Calculated properties

tetragonal Ru2PtAl3 (P4/mmm, No. 123), at p = 20 GPa | PBEsol | electronic density of states near the Fermi level (within about 0.2 eV): 0.446 states/eV per atom
cubic Rb2TaBr6 (Fm-3m, No. 225) | PBEsol | electronic density of states near the Fermi level (within about 0.2 eV): 0.909 states/eV per atom | G_VRH: 7.29 GPa | Young's modulus E in the Hill approximation: 18.56 GPa | C11: 20.31 GPa | C12: 10.32 GPa | C44: 9.38 GPa
trigonal Ni2AuIn2 (P3m1, No. 156) | LDA | electronic density of states near the Fermi level (within about 0.2 eV): 0.520 states/eV per atom
monoclinic AuPTe (Cm, No. 8), [010] axis strained uniaxially by +2.4% | WC (remark: doubtful: the k-mesh, or the interpolation on it, may be too coarse) | electronic density of states near the Fermi level (within about 0.2 eV): 0.304 states/eV per atom
monoclinic SbGa3P2As2 (Cm, No. 8) | r2SCAN+D3(BJ) | electronic density of states near the Fermi level (within about 0.2 eV): 0.046 states/eV per atom
trigonal W2CoNi2Si4 (P3m1, No. 156) | HSE06 | electronic density of states near the Fermi level (within about 0.2 eV): 0.215 states/eV per atom
AuSbO2 (P63/mmc) | WC | electronic density of states near the Fermi level (within about 0.2 eV): 0.095 states/eV per atom
hexagonal Ti4AlC2Te (P-6m2, No. 187), constrained to the Ti4AlC2Se lattice | AM05 | electronic density of states near the Fermi level (within about 0.2 eV): 0.293 states/eV per atom